amorphous InGaZnO4 with a low mass density of 5.53 g cm⁻³, Ga atom (bonded to 5 O; 2.59 Å from the defect) at interstitial H (charge -1; as a hydroxyl; nearest metals Zn at 2.5 Å, Ga at 2.6 Å, In at 2.7 Å, Zn at 2.8 Å and Ga at 3.0 Å) by r²SCAN (remark: not checked against measurements; a learned potential made the glass; the structure isn't a minimum in HSE06; metals trap two of the electrons, and in HSE06 such forms are almost never as stable as charge +1; includes a lasting rearrangement of the glass; without the cell's charged background, about 0.2 eV higher per unit of positive charge; with the core hole its sign may differ) -> Ga 1s binding energy shift in the initial-state approximation, relative to the Ga mean in the pristine film -0.07 eV, initial-state Ga 1s core-level binding energy shift relative to the same atom in the defect-free structure 0.29 eV
amorphous oxide with a metal composition of In:Ga:Zn = 2:2:1, O atom (bonded to 2 In and 2 Zn; 3.44 Å from the defect) at interstitial H (charge +1; as a hydroxyl; nearest metals In at 2.5 Å, In at 2.7 Å, In at 2.7 Å, In at 2.7 Å and Zn at 2.7 Å) by r²SCAN (remark: not checked against measurements; a learned potential made the glass; includes a lasting rearrangement of the glass; without the cell's charged background, about 0.2 eV higher per unit of positive charge; with the core hole its sign may differ) -> O 1s binding energy shift in the initial-state approximation, relative to the O mean in the pristine film -0.35 eV, initial-state O 1s core-level binding energy shift relative to the same atom in the defect-free structure 0.46 eV
one Ti adatom on pseudomorphic 2 ML Ti/Ta(110) by transition-state theory on PBEsol (remark: not checked against measurements; the added element's arrangement is assumed; only a scale, as the barrier is under 3 kT) -> rate constant k_hop(250 °C) per path, easiest direction 6.9e+10 s⁻¹, rate constant k_hop(400 °C) per path, easiest direction 1.3e+11 s⁻¹
cleavage of the WF–F bond in gas-phase WF2 by r2SCAN-D4//ωB97X-D3(BJ) (remark: not checked against measurements; a ground state's spin is unsure) -> bond dissociation energy D_0 6.02 eV
cyclo[C(CH2CH3)CH2CH2CH2CH] adsorbed on Ni-terminated δ-Ni2Si(100) (axes b < a < c) by detailed balance with unit sticking on rev-vdW-DF2 (remark: this method missed its lab check on binding energies) -> log10(k_d/s⁻¹) for desorption at 200 °C 1.2, log10(k_d/s⁻¹) for desorption at 300 °C 4.2, log10(k_d/s⁻¹) for desorption at 400 °C 6.3
polar orthorhombic (Pca21) ZrO2 with Sr on 6.25% of the cation sites and compensating vacancies on 3.12% of the O sites, (001) film at -2% biaxial strain, one quasi-random Zr30Sr2O62 cell, single domain, axis 1 the long one and 3 along the polarization as counted from fluorite by DFT-LDA (remark: not checked against measurements; functionals disagree widely) -> d33,f (clamped film, out-of-plane) -3.89 pm/V
reaction Ni(CH2CHCH2)(Cp)* → Ni(cyclo[CCHCHCHCH])(CH2CHCH2)* + H* on Ni(111) by optB88-vdW//rev-vdW-DF2 (remark: this method puts whole depositions too far uphill) -> reaction energy E_rxn, non-interacting separate adsorbates -1.71 eV
clean p(2×2) Si(100) with tilted (buckled) surface dimers and adsorbed CF3COOH, molecularly adsorbed at 0.85 per nm² by r2SCAN+rVV10 (remark: this method missed its lab check; at best metastable, as a reacted form is lower in r2SCAN+rVV10) -> energy of adsorption, negative when adsorption is favorable -2.04 eV
2H-WS2 (P63/mmc), substitutional Gd impurity at the W site (Gd_W) by DD-RSH-CAM (remark: this method missed its lab check) -> highest stable charge q 0.00 e
amorphous Si2N2O with 1.7 NH2, 3.4 OH and 3.4 NH per nm², reaction O-H* + Ge2H6 → O-GeH2(GeH3)* + H2, 1.18 nm² cell, gas at 10 Pa by transition-state theory on r2SCAN+rVV10 (remark: this method missed its lab check on sticking probabilities; its edge-sharing tetrahedra may be unusually reactive; one patch of a glass that a learned potential made; the slab has a lower form; with estimated vibrations) -> log₁₀ of the net reaction rate per surface site (s⁻¹) at 150 °C, side reactions ignored -15.9, log₁₀ of the net reaction rate per surface site (s⁻¹) at 250 °C, side reactions ignored -13.0, log₁₀ of the net reaction rate per surface site (s⁻¹) at 350 °C, side reactions ignored -11.0, log₁₀ of the net reaction rate per surface site (s⁻¹) at 450 °C, side reactions ignored -9.5
gaseous Ti(NMe2)4, name: tetrakis(dimethylamido)titanium (TDMAT) by ωB97M-V without VV10//ωB97X-D3(BJ) (remark: not checked against measurements) -> mean static electronic polarizability volume α′ 27.4 Å³
threefold-coordinated C atom (Si_3≡C•) near the interface of SiO2 on polar 4H-SiC faces, 0.8 Å into the 4H-SiC from interface 2, the C face, (000-1), of 4H-SiC against SiO2, total charge 0, reaction: C• + H2 → C-H + H by LC-ωPBE + transition-state theory with a kT/h prefactor (remark: one path at one site in one model; the products have a lower arrangement; the same calculation in HSE06 missed its lab check) -> log10 of the ZPE-corrected reverse rate constant in s⁻¹ at 125 °C 9.5, log10 of the ZPE-corrected reverse rate constant in s⁻¹ at 400 °C 11.1
precursor complex in the gas-phase ligand metathesis of RhF6 with SiH2Cl2 giving RhClF5 and SiH2ClF, S = 3/2 by r2SCAN-D4//ωB97X-D3(BJ) (remark: not checked against measurements) -> ΔH(298 K) relative to separated reactants -16.1 kJ mol⁻¹
Cl-terminated m-HfO2(-111) (9.2 Cl nm⁻²), reaction Hf(HCOO)2* + 2 Cl* → Hf vacancy + HfCl2(HCOO)2(g) at a top Hf atom (originally bonded to 4 O and 3 Cl), 1.31 nm² surface cell by HSE06-D3(BJ)//r2SCAN+rVV10 (remark: not checked against measurements; includes the strain of a crowded layer; may include a rearrangement of the surface) -> E_des(etch product) 3.31 eV
4H-SiC (P63mc), Li on C's site, on the 2a site with 4 Si neighbours at a mean 1.89 Å by DD-RSH-CAM -> nearest-neighbour Li–C distance, charge state +3 1.93 Å, Li dopant offset from the lattice site at q = +3 1.70 Å, nearest-neighbour Li–C distance, charge state +2 1.92 Å, Li dopant offset from the lattice site at q = +2 1.73 Å, nearest-neighbour Li–C distance, charge state +1 1.89 Å, Li dopant offset from the lattice site at q = +1 1.77 Å
bare a-Al2O3 slab, reaction Al* + BCl3(g) → [1 B in Al's place]* + AlCl3(g) at a top Al atom (originally bonded to 3 O), 1.11 nm² surface cell by r2SCAN+rVV10 (remark: not checked against measurements; one patch of a glass that a learned potential made) -> ΔE_conv -1.39 eV